Calculated properties

We ran DFT-r2SCAN on V2Mo2Fe2Si5 [Ibam] and found that its bulk modulus B is 203 GPa.
When NiLiO2 [P2_1/c] is calculated with r2SCAN+U, the bulk modulus B is 137 GPa.
We ran DFT-r2SCAN on CuAlTe2 [P-4m2] and found that its bulk modulus B is 57 GPa.
We ran DFT-r2SCAN on CuBiBaSe3 [Pnma] and found that its bulk modulus B is 43 GPa.